{"formula": "YSc2In3N6", "sg": "P4/mmm", "xc": "HSE", "calculated maximum gap around the Fermi energy [eV]": 1.369, "calculated HOMO-LUMO gap [eV]": 1.369}
{"formula": "HfSnO₄", "sg": "Pnc2", "xc": "r²SCAN", "volume per atom [Å³/atom]": 12}
{"formula": "Sc₄AgGa₂Al", "sg": "R3̄m", "case": "neutral Ag vacancy defect (VAg), supercell size: 32 atoms, reference: pure elements", "xc": "mBEEF", "remark": "doubtful: it includes the strain energy of another functional's geometry", "formation energy [eV]": 1.2}
{"formula": "Fe₂TlS₂", "sg": "I4/mmm", "case": "neutral H interstitial (Hᵢ), supercell size: 25 atoms, reference: pure elements", "xc": "TM", "remark": "doubtful: it includes the strain energy of another functional's geometry", "formation energy [eV]": 0.9}
{"formula": "(100)-oriented NiCu₂Si surface", "sg": "I4̄m2", "case": "9.0 Å thick film", "xc": "MS-B86bl", "work function Φ [eV]": 4.5}
{"formula": "hexagonal InGaO3", "sg": "P63/mmc", "case": "Re substituting for Ga, 1 in 6", "xc": "r²SCAN", "highest spin moment of any atom [Bohr magnetons]": 3.018}
{"formula": "ScPd₂Cu", "case": "(100) slab, t_film ≈ 10 Å, surface ∥ parent {110}_tet, Ag replacing the outermost Cu", "xc": "HSE", "density of states N(E) averaged over approximately EF ± 0.2 eV [states/eV per atom]": 0.322}
{"formula": "(010)-oriented SrBiO₂Cl surface", "sg": "P2₁/m", "case": "8.4 Å thick film", "xc": "r2SCAN+D4", "IP [eV]": 5.7}
{"formula": "(110)-oriented MgAu₂Bi surface", "sg": "P4/mmm", "case": "4.8 Å thick film", "xc": "BEEF-vdW", "density of states N(E) averaged over approximately EF ± 0.2 eV [states/eV per atom]": 0.499}
{"formula": "Li₃SrNb₄O₁₂", "sg": "Im3̄", "case": "N dopant on an O site (NO), on 1 of 24 sublattice sites", "xc": "r²SCAN", "substitution energy [eV]": 3.3}
{"formula": "(311)-oriented fluorite-type PtSn₂ surface", "case": "5.8 Å thick film", "xc": "r2SCAN+rVV10", "E_surf [J/m2]": 1.0}
{"formula": "BaSrTiSe₄", "sg": "P2₁/m", "case": "Zr dopant on a Ti site (ZrTi), on 1 of 4 sublattice sites", "xc": "r²SCAN", "substitution energy [eV]": -0.2}
{"formula": "MgLaY", "sg": "I4mm", "case": "(100) surface, 5.6 Å film", "xc": "HSE", "work function Φ [eV]": 2.9}
{"formula": "MnFe3Ni", "sg": "I4mm", "xc": "PBEsol+DMFT", "max. long-lived d moment (PM state) [Bohr magnetons]": 2.024, "instantaneous d-shell moment (maximum over sites) [Bohr magnetons]": 2.547}
{"formula": "TiV7", "sg": "R-3m", "case": "Hf substituting for Ti, 1 in 4", "xc": "SOGGA", "density of states N(E) averaged over approximately EF ± 0.4 eV [states/eV per atom]": 1.639}
{"formula": "Ir₄InSe₈", "sg": "I4̄m2", "case": "neutral In self-interstitial (Inᵢ), supercell size: 26 atoms, reference: pure elements", "xc": "SevenNet-l3i5 (machine-learned potential)", "formation energy [eV]": -0.4}